Interstitial N in HfZrO4 (Pc) (an ordered alloy, in its lowest form at each charge) was studied in HSE06 (remark: not checked against measurements), where its relaxation volume of the defect with charge 0 equals 7.5 Å^3.
the gas-phase dissociative ionization e⁻ + ZnH(hmds) → Zn(hmds) + H⁺ + 2 e⁻ (hmds: bis(trimethylsilyl)amido) was studied in B2GP-PLYP-D3(BJ)//ωB97X-D3(BJ) (remark: not checked against measurements), where its minimum energy thermochemically required for the reaction at 0 K equals 16.98 eV.
the gas-phase ion-pair formation e⁻ + SnF4(OMe2) → SnF3(OMe2)⁺ + F⁻ + e⁻ was studied in ωB97M-V//ωB97X-D3(BJ) (remark: not checked against measurements), where its minimum energy thermochemically required for the reaction at 0 K equals 9.13 eV.
Within r2SCAN + Boltzmann transport with a constant relaxation time, hexagonal dinickel silicide (r2SCAN structure) (remark: this method missed its lab check on Hall coefficients for a constant mean free path; the lattice has imaginary phonons at 295 K in one or more functionals) is found to have a low-field ordinary Hall constant at 295 K for a field applied along the a direction (positive if hole-like) of 0.349 ×10⁻¹⁰ m³/C, an ordinary part of the weak-field Hall coefficient at 295 K for H//c (RH < 0 if electron-like) of 1.87 ×10⁻¹⁰ m³/C and an ordinary RH at 295 K (low-field limit, directional average, negative if electron-like) of 0.857 ×10⁻¹⁰ m³/C.
gaseous SnMe3(NHtBu)⁻ (doublet, anion of: (tert-butylamido)trimethyltin) was studied in ωB97X-D3(BJ) (remark: the ion is at best metastable), where its ZPVE equals 6.593 eV.
The reaction C5HF6O2* + H2 → Hhfac + H* at a full inhibitor layer of hexafluoroacetylacetone (enol) (bound by Hhfac + NH2* → C5HO2F6* + NH3; 1.7 per nm²) on amorphous Si3N4 with 4.3 NH2 and 4.3 NH per nm² (1.16 nm² cell) was studied in r2SCAN+rVV10 (remark: this method missed its lab check on layers' densities and losses; its edge-sharing tetrahedra may be unusually reactive; one patch of a glass that a learned potential made; the slab has a lower form), where its surface reaction barrier starting from the adsorbed state equals 1.97 eV, its TS energy relative to separated reactants equals 1.91 eV, its reaction energy from the separated reactants to the adsorbed products equals 0.53 eV, its overall reaction energy, separated reactants to separated products equals 1.24 eV and its by-product desorption energy equals 0.71 eV.
Ru(dmbd)(CO)3 adsorbed on Ru(0001) (dmbd: 2,3-dimethylbutadiene) was studied in RPBE//rev-vdW-DF2 (remark: the same calculation in rev-vdW-DF2 missed its lab check on binding energies; a ligand is bound by another atom than usual; some starts fell apart, so it may be short-lived), where its ΔG of adsorption at 200 °C and a pressure of 10 Pa, harmonic adsorbate model equals 0.61 eV, its ΔG of adsorption at 300 °C and a pressure of 10 Pa, harmonic adsorbate model equals 0.95 eV and its ΔG of adsorption at 400 °C and a pressure of 10 Pa, harmonic adsorbate model equals 1.27 eV.
A N interstitial defect (N_i) in 4H-silicon carbide (P6_3mc) (net spin 1 μB at charge 0 and 0 μB at charge -1, in a metastable form at charge -1) was studied in HSE06 (remark: from an extrapolated curve; such barriers missed their lab check, and real ones can be far lower), where its classical hole-capture energy barrier from the crossing of the configuration-coordinate curves, initial charge -1 equals 0.78 eV.